{"compound": "rhombohedral Cd4Ti8N7", "space_group": "R-3m, No. 166", "method": "r²SCAN", "equilibrium crystal shape (ECS) elongation": 1, "flatness of the equilibrium crystal shape": 3.62, "relative area of the most exposed facet family in the Wulff construction [%]": 65, "Wulff-averaged surface energy [J/m2]": 0.76, "formation energy of a 5 nm nanoparticle [eV atom⁻¹]": -1.354, "sphericity of the equilibrium crystal shape": 0.67}